First-principles data

low-density amorphous structure of InGaZnO4 at 4.75 grams per cubic centimetre, Zn atom (bonded to 4 O; 3.09 Å from the defect) at interstitial H (charge -1; as H on metal; nearest metals In at 1.8 Å, Ga at 3.0 Å, Ga at 3.0 Å, In at 3.0 Å and Zn at 3.1 Å) by HSE06 on r2SCAN geometries (remark: such values missed their lab check; a learned potential made the glass; usually not the lowest form at this charge) → zinc-67 quadrupolar coupling C_Q 41.0 MHz